DFT results

Task: estimate the PBEsol+DMFT result for NbOF2 (P4/mmm, no. 123).
Answer: highest long-lived on-site d-electron moment in the paramagnetic (PM) phase 0.871 μB, maximum short-time (τ = 0) d-shell moment 1.461 μB and mass enhancement m*/m 5.181

Q: What does PBEsol+DMFT give for CoPtAg2Al4 (P4mm)?
A: The highest long-lived on-site d-electron moment in the paramagnetic (PM) phase is 0.329 μB, the maximum short-time (τ = 0) d-shell moment is 1.323 μB and the mass enhancement m*/m is 1.370.